DFT results

Q: What does DFT-r2SCAN give for two-layer pseudowollastonite (monocalcium silicate)?
A: The nearest neighbours (Si–O) is 1.59 Å and the nearest neighbours (Ca–O) is 2.27 Å.

Task: estimate the HSE06 + spin-orbit coupling result for free carriers (electrons) in BaMg(SeO4)2 (R-3).
Answer: Seebeck coefficient at 900 K (doping 1e+18 per cm³) -554 μV/K, Seebeck coefficient at 900 K (doping 1e+19 per cm³) -357 μV/K and Seebeck coefficient at 900 K (doping 1e+20 per cm³) -172 μV/K

Task: estimate the DFT-r2SCAN result for VCoB3 (Cmcm).
Answer: highest phonon frequency 956 cm-1, mean phonon frequency 501 cm-1, Debye temperature of the mean phonon frequency 960 K, widest phonon gap 79 cm-1, zero point energy 93.1 meV/atom and isochoric specific heat at 298 K 0.553 J/(g K)

Q: What does DFT-r2SCAN give for ordered In0.5Ga1.5O3 (Cm)?
A: The rms displacement at 298 K (In, a) is 0.073 Å, the rms displacement at 298 K (In, b) is 0.063 Å, the rms displacement at 298 K (In, c) is 0.068 Å, the rms displacement at 298 K (Ga, a) is 0.078 Å, the rms displacement at 298 K (Ga, b) is 0.067 Å and the rms displacement at 298 K (Ga, c) is 0.093 Å.

Task: estimate the DFT-r2SCAN result for CaCu2O3 (Pmmn) (at T = 300 K).
Answer: cubic forces at classical thermal displacements percent of harmonic 20, four phonon percent of heat carrying phonons scattering 7 and tunnelling percent of conductivity 4

Task: estimate the HSE06 + spin-orbit coupling result for free carriers (electrons) in WTe2 (tungsten(IV) telluride) (R3m).
Answer: Seebeck coefficient at 300 K (doping 1e+18 per cm³) -502 μV/K, Seebeck coefficient at 300 K (doping 1e+19 per cm³) -310 μV/K, Seebeck coefficient at 300 K (doping 1e+20 per cm³) -158 μV/K and Seebeck coefficient at 300 K (doping 1e+21 per cm³) -51 μV/K

Task: estimate the r2SCAN+U + spin-orbit coupling result for holes in InTiF5 (Immm).
Answer: Seebeck coefficient at 600 K (doping 1e+18 per cm³) 668 μV/K, Seebeck coefficient at 600 K (doping 1e+19 per cm³) 470 μV/K, Seebeck coefficient at 600 K (doping 1e+20 per cm³) 276 μV/K and Seebeck coefficient at 600 K (doping 1e+21 per cm³) 104 μV/K

Q: What does r2SCAN+rVV10 give for EuAl2Cl8 (P2/c)?
A: The formation energy is -2.13 eV per atom.

Task: estimate the r2SCAN+rVV10 result for VPS4 (C2/m) (remark: has imaginary modes; without LO-TO splitting).
Answer: highest zone-center phonon frequency 578 cm⁻¹

Q: What does HSE06 + spin-orbit coupling give for holes in the valence band of InGa2F9 (P321) (remark: The holes are so heavy that they may hop rather than move in bands, which the calculation assumes)?
A: The highest power factor over relaxation time (300 K) is 11 ×10¹⁰ W/(m K² s), the highest power factor over relaxation time (600 K) is 12 ×10¹⁰ W/(m K² s) and the highest power factor over relaxation time (900 K) is 11 ×10¹⁰ W/(m K² s).

Task: estimate the DFT-r2SCAN result for Li3NbO4 (trilithium niobate) (Pmn2_1).
Answer: spontaneous polarisation 78.8 μC/cm², switching barrier upper bound 15.7 meV/atom, polar well depth upper bound -12.8 meV/atom, ideal switching field upper bound 5.9 MV/cm and non-polar reference's energy above the crystal -12.8 meV/atom

Task: estimate the DFT-r2SCAN result for Ho3GaS6 (Cmc2_1).
Answer: highest phonon frequency 384 cm-1, highest longitudinal phonon frequency at gamma 384 cm-1, mean phonon frequency 198 cm-1, Debye temperature of the mean phonon frequency 379 K, widest phonon gap 9 cm-1 and zero point energy 36.8 meV/atom

Task: estimate the DFT-r2SCAN result for La3BiO7 (Cmcm).
Answer: volume 16.0 Å³ per atom

Task: estimate the r2SCAN + spin-orbit coupling result for Ti3Pt4Sb4 (I-42m) (remark: The undoped crystal's own electrons and holes change the coefficient by 10 μV/K or more up to 10¹⁹ per cm³ at 900 K, and the second set's often at heavier doping and lower temperature too. Those values hang on the gap, and on giving electrons and holes the same relaxation time. HSE06 gives these bands a gap of 1.37 eV).
Answer: undoped Seebeck coefficient (600 K) 46 μV/K and undoped Seebeck coefficient (900 K) 74 μV/K

Task: estimate the r2SCAN+rVV10 result for C6H4Cu2N2S2 (Ama2) (remark: without LO-TO splitting).
Answer: highest zone-center phonon frequency 3214 cm⁻¹

Q: What does DFT-r2SCAN give for RbCON4H (P-1)?
A: The strongest infrared line is 2852 cm-1, the strongest infrared line's intensity is 3631 km/mol, the total infrared intensity is 5590 km/mol and the highest polar longitudinal frequency is 2960 cm-1.

Q: What does r2SCAN+U and HSE06 give for La2CoCrO6 (R-3)?
A: The electronic permittivity is 5.42, the ionic permittivity is 17.7, the refractive index is 2.33, the birefringence is 0.045, the reflectance below the gap is 0.159 and the electronic polarisability is 16.3 Å³ per formula unit.

Task: estimate the HSE06 + spin-orbit coupling result for holes in the valence band of trirutile magnesium antimonate.
Answer: highest power factor over relaxation time (300 K) 4.8 ×10¹⁰ W/(m K² s), highest power factor over relaxation time (600 K) 12 ×10¹⁰ W/(m K² s) and highest power factor over relaxation time (900 K) 21 ×10¹⁰ W/(m K² s)

Task: estimate the r2SCAN + spin-orbit coupling result for electrons in La3CuSiS7 (P63).
Answer: highest power factor over relaxation time (300 K) 6.8 ×10¹⁰ W/(m K² s), highest power factor over relaxation time (600 K) 12 ×10¹⁰ W/(m K² s) and highest power factor over relaxation time (900 K) 15 ×10¹⁰ W/(m K² s)

Q: What does DFT-r2SCAN give for Cu2SiSe3 (Cmc2_1)?
A: The highest polar longitudinal frequency is 444 cm-1.

Task: estimate the DFT-r2SCAN result for delafossite LuAgO2 (R-3m) (at T = 600 K).
Answer: lattice thermal conductivity within one 100 nm grain (a) 3.7 W/(m K), lattice thermal conductivity within one 100 nm grain (b) 3.7 W/(m K) and lattice thermal conductivity within one 100 nm grain (c) 3.9 W/(m K)

Q: What does r2SCAN+U give for Ca2AlWO6 (P2_1/c)?
A: The volume is 11.0 Å³ per atom.

Task: estimate the r2SCAN + spin-orbit coupling result for holes in the valence band of Hf3SiO8 (P-43m) (remark: The holes are so heavy that they may hop rather than move in bands, which the calculation assumes).
Answer: Seebeck coefficient at 300 K (doping 1e+18 per cm³) 860 μV/K, Seebeck coefficient at 300 K (doping 1e+19 per cm³) 661 μV/K, Seebeck coefficient at 300 K (doping 1e+20 per cm³) 463 μV/K and Seebeck coefficient at 300 K (doping 1e+21 per cm³) 265 μV/K

Q: What does DFT-r2SCAN give for Mo (molybdenum) (Im-3m) (at T = 600 K) (remark: metallic, and in good metals electrons carry most of the heat; by r2SCAN, their part is 130 W/(m K) at 300 K; the lattice part leaves out scattering by electrons, so may be too high)?
A: The lattice thermal conductivity is 57 W/(m K), the isotopically pure lattice thermal conductivity is 110 W/(m K), the lattice thermal conductivity in 100 nm grains is 36 W/(m K), the lattice thermal diffusivity is 22 mm²/s, the isochoric heat capacity is 2.60 MJ/(m³ K) and the heat capacity weighted anharmonic linewidth percent of frequency is 0.19.